With MACE-MPA-0 (machine-learned potential), we obtain for TiPt9Cu2 (I4/mmm) (I4/mmm order with 67% unlike pairs) a bulk modulus of 222 GPa.
With MACE-MPA-0 (machine-learned potential), we obtain for monoclinic Ni6Cu2SnPb11 (Pm, no. 6) a bulk modulus of 60 GPa.
Calculations on tetragonal Rb2TiH5 (P4/mmm, no. 123) with SevenNet-l3i5 (machine-learned potential) yield a bulk modulus of 14 GPa.
With r²SCAN, we obtain for cubic K2HfRuO6 (Fm-3m, no. 225) a bulk modulus of 179 GPa.
With PET-OMat-S (machine-learned potential), we obtain for SrPdSn2 (Cmcm) a bulk modulus of 52 GPa.
With MACE-MPA-0 (machine-learned potential), we obtain for orthorhombic Fe5Co6Ga (Immm, no. 71) a bulk modulus of 205 GPa.
Calculations on hexagonal Ta4Nb3 (P6/mmm, no. 191) with PBEsol yield a bulk modulus of 194 GPa.
Calculations on Sc4ZrAu (P4/mmm) with PET-OMat-S (machine-learned potential) yield a bulk modulus of 67 GPa.
With MACE-MPA-0 (machine-learned potential), we obtain for CrRhNi2 (F222) a bulk modulus of 210 GPa.
With SevenNet-0 (machine-learned potential), we obtain for tetragonal Ba2NbO4 (I4/mmm, no. 139) a bulk modulus of 83 GPa.
With MACE-MPA-0 (machine-learned potential), we obtain for SrNi2GaAl (I-4m2) a bulk modulus of 66 GPa.
With MACE-MPA-0 (machine-learned potential), we obtain for CdMg3O4 (Pmm2) a bulk modulus of 96 GPa.
Calculations on orthorhombic Na2NiS2 (Ibam, no. 72) with PET-OMat-S (machine-learned potential) (remark: not the ground state) yield a bulk modulus of 36 GPa.
Calculations on tetragonal AuCu2GaS4 (I-42m, no. 121) with PET-OMat-S (machine-learned potential) yield a bulk modulus of 76 GPa.
When Sc2O3 (Ia-3) is measured, the bulk modulus is 154 GPa. With HSE06, we obtain for Sc2O3 (P63/mmc) a bulk modulus of 178 GPa.
With PBEsol, we obtain for SrPtCuZn (R3m) a bulk modulus of 65 GPa.